According to optPBE-vdW, Mg2Au4Se3S5 (P1) (remark: doubtful) has a direction-averaged hole mass mh (harmonic mean) of 1.202 m0.
According to TM, Ta3VW2C3 (P3m1) has an atomic volume of 13 Å³ per atom.
According to OFR2, ZrNb4 (R-3m) has a D(E) averaged from about 0.2 eV below to about 0.2 eV above EF of 1.497 states/eV per atom.
At the DFT (LDA) level, H2InBr5 (P1) shows a direction-averaged hole mass mh (harmonic mean) of 1.337 m0.
At the DFT-PBEsol level, ZnPt5 (C2/m) shows an atomic volume of 15 Å³ per atom.
At the MS-B86bl level, Be4IrAl (F-43m) shows a formation enthalpy of -0.6 eV atom⁻¹.
At the DFT-PBEsol level, NaInSiF6 (P312) shows a θD^el of 207.1 K.
According to DFT-PBEsol, YIr (P63/mmc) has a compression modulus of 118 GPa.
At the DFT-HSE06 level, Ti2Zn (P6_3/mmc) (remark: doubtful: a missing or small moment may come from starting with too little spin, or none) shows an atomic volume of 16 Å³ per atom.
At the r2SCAN+D4 level, Li2TlGaTe4 (I-4) (remark: doubtful: it includes the strain energy of another functional's geometry) shows a formation enthalpy of -0.6 eV atom⁻¹.
At the DFT-HSE06 level, WMoRu4Cu2 (Amm2) (remark: doubtful: it includes the strain energy of another functional's geometry) shows a formation enthalpy of 0.1 eV atom⁻¹.
At the r2SCAN+D3(BJ)-ATM level, Al4NP2As (Pmm2) (remark: doubtful) shows a one-third of the trace of the high-frequency dielectric tensor of 7.702 and a polarization-averaged long-wavelength refractive index of 2.775.
At the DFT (LDA) level, TaTiCrRu (P4mm) (remark: doubtful: it includes the strain energy of another functional's geometry) shows a formation enthalpy of -0.3 eV atom⁻¹.
At the DFT-PBEsol level, CsBC (P6_3/mmc) shows an atomic volume of 15 Å³ per atom.
According to evGW0@r2SCAN, Al2TeSe4 (I4/m) (-3% uniaxial strain along [110]) has a calculated bandgap of 2.7 eV.
According to DFT-PBEsol, MoCrN (P4/nmm) (remark: without LO-TO splitting) has a maximum zone-center phonon frequency (no LO-TO splitting) of 576 1/cm.